Simulation summary

formula  system  functional  remark  mean bond length from Cu to F [Å]  mean bond length from Cu to water [Å]  number of hydrogen bonds donated to the outer waters  number of hydrogen bonds accepted from the outer waters
[CuF<sub>2</sub>(H<sub>2</sub>O)<sub>4</sub>](aq)  spin-1/2 octahedral complex  B3LYP-D4/C-PCM with 12 explicit outer waters  a structure keeps a stray imaginary mode  1.958  2.252  8  8
aqueous [CuF4(H2O)]²⁻  square pyramidal, doublet  B3LYP-D4/C-PCM with 12 explicit outer waters  -  1.946  2.344  2  10